1. gaseous MeCHO, name: acetaldehyde: binary-encounter-Bethe (BEB) theory on G0W0 levels//ωB97X-D3(BJ) (remark: not checked against measurements) total ionization cross section at an incident electron energy of 12 eV 0.128 Å², total ionization cross section at an incident electron energy of 15 eV 0.473 Å², total ionization cross section at an incident electron energy of 20 eV 1.75 Å², total ionization cross section at an incident electron energy of 30 eV 3.96 Å², total ionization cross section at an incident electron energy of 50 eV 6.00 Å², total ionization cross section at an incident electron energy of 70 eV 6.59 Å²
2. W_i in a-Si:H ([H] = 10 at.%), charge state +2, E_F at midgap, averaged over the lowest-energy site of each cell: r2SCAN (remark: not checked against measurements; a learned potential made the glass; charge or spin leaves the guest in some cells; an electronic state is unsure) dissolution energy relative to bulk W 1.13 eV, dissolution energy with respect to a free W atom -6.80 eV
3. hydrogen-terminated Si0.5Ge0.5 (100) in the 2×1 reconstruction with singly capped dimer atoms, recoil ejection of H from the surface, velocity given to the outermost H atom at 50° from the outward normal, random unshadowed azimuth, 1 H-Ge bond to the surface, 1.22 nm² cell, T = 0 K: PBEsol on r2SCAN geometries (remark: not checked against measurements) vertical dissociation energy for removing a neutral hydrogen atom at fixed geometry 3.16 eV
4. NH2/NH-terminated β-Si3N4(0001) (6.0 NH2 nm⁻², 6.0 NH nm⁻²), band of the N-H stretch of hydrogen-bonded NH bonded to two Si (one mode per cell) at the reacting site after the step Ru(dmbd)(CO)3 → Ru(dmbd)(CO)2* + CO (dmbd = 2,3-dimethylbutadiene), A_cell = 1.5 nm²: rev-vdW-DF2 (remark: such values missed their lab check in r2SCAN+rVV10; the product may have lower forms) harmonic frequency ω 3404 1/cm
5. monoclinic (P21/c) Hf0.5Zr0.5O2 with Lu on 6.25% of the cation sites and compensating vacancies on 1.56% of the O sites, clamped to the polar phase's (001) plane at -2% biaxial strain, in its own lowest orientation, one quasi-random Hf15Zr15Lu2O63 cell: r2SCAN (remark: not checked against measurements) relative energy (polar Pca2_1 film = 0) -37.1 meV per formula unit
6. argutite (GeO2), complex formed by a N atom occupying an O lattice site and interstitial H, charge 0, Cs symmetry, local vibrational mode: the highest of 3, mainly a stretch of N-H: r2SCAN harmonic frequency ω 3409 1/cm, ω_harm (defect H → D) 2486 1/cm, harmonic frequency ω with nitrogen-15 substituted for the defect's nitrogen-14 atom 3402 1/cm
7. amorphous indium gallium zinc oxide with an atomic ratio of In:Ga:Zn = 1:4:1, Ga atom (bonded to 5 O; 3.87 Å from the defect) at interstitial H (charge -1; as a hydroxyl; nearest metals Ga at 2.4 Å, Zn at 2.5 Å, Ga at 2.8 Å, In at 2.8 Å and Zn at 3.0 Å): r2SCAN (remark: not checked against measurements; a learned potential made the glass; metals trap two of the electrons, and in HSE06 such forms are almost never as stable as charge +1; without the cell's charged background, about 0.2 eV higher per unit of positive charge; with the core hole its sign may differ) initial-state Ga 1s core-level shift (CLS) from the mean Ga binding energy in the defect-free film 0.04 eV, change in the atom's initial-state Ga 1s binding energy on introducing the defect -0.04 eV
8. wurtzite GaN, complex formed by an In atom occupying a Ga lattice site and a Mn atom occupying a Ga lattice site, charge -1, spin 5/2, about Cs symmetry, nucleus: In with 4 N at 2.08 to 2.11 Å, part of the defect, 3.21 Å from the atom with the most spin: HSE06 ¹¹⁵In nuclear quadrupole coupling constant -76.4 MHz, EFG asymmetry parameter η 0.25, spin density integrated over the atom's Voronoi cell 0.006 electrons, PAW-sphere s spin population of the atom 0.001 electrons, PAW-sphere p spin population of the atom 0.001 electrons, atomic d spin population ρ_d (PAW sphere) 0.003 electrons
9. amorphous oxide of In and Ga in the atomic ratio 1:2, O atom (bonded to 3 Ga; 2.28 Å from the defect) at interstitial H (charge -1; as H on metal; nearest metals In at 1.8 Å, In at 1.9 Å, Ga at 2.6 Å, Ga at 3.0 Å and Ga at 3.1 Å): r2SCAN (remark: not checked against measurements; a learned potential made the glass; usually not the lowest form at this charge; includes a lasting rearrangement of the glass; without the cell's charged background, about 0.2 eV higher per unit of positive charge; with the core hole its sign may differ) initial-state O 1s core-level shift (CLS) from the mean O binding energy in the defect-free film 0.22 eV, change in the atom's initial-state O 1s binding energy on introducing the defect -0.33 eV
10. first transition state in the aqueous cleavage of the Si-N bond of Si(NHSiH3)2(OH)-NHSiH3 (a cluster model of silicon nitride) by H2O2 (keeping its O-O bond), 3 further explicit waters, etchant at 1 mol/L, associative path; at this point: Si-O forms: B3LYP-D4/C-PCM internuclear distance of the scissile Si–N bond to the leaving group 1.836 Å, magnitude of the imaginary wavenumber 106 1/cm, incipient Si–O bond length 2.487 Å, angle between the forming bond and the leaving-group bond 76 deg
11. H diffusion along the (10-13)[1-210] symmetric tilt grain boundary in hcp Ru: RPBE (remark: the same calculation in r2SCAN missed its lab check) relative energy of substitutional H, referenced to the most stable H state there 1.68 eV, excess energy of H on an interstitial site over the most favorable H configuration there 0.00 eV
12. polar o-HfO2 with 6.25% of the cations replaced by Ag and 4.69% of the O sites left vacant as compensation, fully relaxed, single Hf30Ag2O61 SQS: r2SCAN+rVV10 mass per unit volume 10.197 g cm⁻³, ω_eff of the polar phonons 287 1/cm
13. α-quartz SiO2(0001) surface at a geminal hydroxyl coverage of 9.7 nm⁻², Si atom (bonded to 2 Cl, and to O of the surface) of intact adsorbed SiCl2, surface coverage 0.70 nm⁻²: r2SCAN on r2SCAN+rVV10 geometries Bader charge on Si in the ground state 1.53 e, Bader charge of Si with the core hole (hole charge included) 1.49 e, increase in the adsorbate's Bader electron population with the core hole (an overestimate of the charge transfer) 0.25
14. hexafluoroacetylacetone (enol) adsorbed on Si(100)-(2×1), with one F on each dimer atom, coverage 0.85 per nm², intact: r2SCAN+rVV10 (remark: at best metastable, as a reacted form is lower in r2SCAN+rVV10) slab deformation energy 0.10 eV, adsorbate distortion energy 0.03 eV, adsorbate-surface interaction energy relative to the deformed fragments -0.72 eV, non-local van der Waals contribution to the adsorption energy -0.39 eV
15. bixbyite In2O3, Ag atom occupying an In lattice site, 6-fold O-coordinated In site, mean distance 2.19 Å, total magnetic moment 1 μB for q = +1 and 0 μB for q = 0, metastable configuration for q = +1: HISS (remark: the host also self-traps holes; such values missed their lab check) vertical luminescence energy for valence-band hole capture, initial defect charge 0 0.12 eV, vertical optical ionization energy, hole to the valence band, initial charge state +1 2.08 eV
16. a bilayer of PtSSe (Se-Pt-S from the bottom) on PtSe2 in AbC CaB stacking, sites lettered from the bottom, anions in capitals, strained to a common lattice: r2SCAN+rVV10 (remark: not checked against measurements) relative stacking energy (AbC AbC taken as zero) 88.28 meV per unit cell, vdW gap d_vdW (atomic plane to atomic plane) 3.821 Å, electrostatic potential of the top vacuum region relative to the bottom one -718.5 mV
17. Si adatom on a freestanding InSe monolayer: dielectric-dependent range-separated hybrid r2SCAN (remark: such values missed their lab check) (+/2+) level relative to the valence band maximum 0.82 eV, (+/2+) level's depth below the conduction band minimum 2.36 eV, defect level ε(+2/+1) with respect to the vacuum level -6.12 eV
18. the reaction Si2Cl6* → 2 SiCl3* on Si-terminated NiSi2(111) precovered with 15.6 Si per nm², 1.15 nm² cell: rev-vdW-DF2 (remark: this method missed its lab check on clean surfaces' barriers; a lower path, on which other bonds change too, may exist; only an estimate, as no saddle converged; further bonds break past the saddle) activation barrier relative to the adsorbed reactant 2.16 eV, transition-state energy referenced to the vapour-phase reactant 1.71 eV
19. amorphous oxide of Ga and Zn in the atomic ratio 1:5, Zn atom (bonded to 4 O; 3.35 Å from the defect) at interstitial H (charge -1; as H on metal; nearest metals Zn at 1.6 Å, Ga at 1.7 Å, Ga at 3.1 Å, Zn at 3.2 Å and Zn at 3.4 Å): LAK on r2SCAN geometries (remark: such values missed their lab check; a learned potential made the glass; usually not the lowest form at this charge) electric quadrupole interaction constant C_Q(⁶⁷Zn) -21.9 MHz
20. rearranged form of fluorinated α-Al2O3(1-102), with terminal F and bridging F, after adsorbing 3.3 HF per nm², reaction HF(g) → HF(surface, split or whole), A = 1.22 nm² per surface cell: r2SCAN+rVV10 (remark: not checked against measurements; a rebuilt layer, which a real surface needn't reach) coverage-averaged reaction energy, 0 → this coverage -1.65 eV, mean reaction energy between 1.6 nm⁻² and this coverage -1.69 eV
21. amorphous In-Ga-Zn oxide (In:Ga:Zn = 2:3:1), Ga atom (neighbours O at 1.82, 1.83, 1.84 and 1.88 Å; nearest metal Ga at 3.04 Å; 2.37 Å from the defect) at interstitial H (charge +1; as a hydroxyl; nearest metals Ga at 2.4 Å, In at 2.5 Å, Ga at 2.5 Å, Ga at 2.8 Å and Ga at 3.0 Å): LAK ΔSCF on r2SCAN geometries (remark: not checked against measurements; a learned potential made the glass; includes a lasting rearrangement of the glass; without the cell's charged background, about 0.2 eV higher per unit of positive charge) Ga 2p core-level shift (CLS) from the mean Ga binding energy in the pristine film 0.16 eV
22. excess Hf atom in non-crystalline Ta50Si20N30, inserted into the largest voids, then relaxed, average over sites: PBEsol on r2SCAN geometries (remark: the same calculation in r2SCAN missed its lab check; a learned potential made the glass; other atoms move most in some hops; a lower path may be missing; single hops understate the barrier to diffusion) energy barrier of the most facile single hop 2.46 eV
23. clean Nb(110) single-crystal surface, ordered monolayer of the thiol C12H26S (R-SH → RS* + ½ H2, R = dodecyl), packing density 3.72 molecules/nm², 2 per supercell: optB88-vdW on rev-vdW-DF2 geometries (remark: not checked against measurements) energy change per molecule on reaction of the gas with the uncoated surface (negative if energy is released) -3.98 eV
24. Cu (space group Fm-3m), randomly placed As atoms on Cu sites, 2.9 per 100 lattice sites, atoms at rest, averaged over directions: r2SCAN + Kubo-Greenwood on PBEsol geometries residual resistivity ρ_0 15.2 micro-ohm cm, residual electrical resistivity normalized by defect concentration 5.3 μΩ cm per % of sites